Task: estimate the WC result for TaW2N3 (space group R32) (remark: doubtful: it includes the strain energy of another functional's geometry).
Answer: mixing energy relative to WN and TaN in the P-6m2 structure -7.203 meV per atom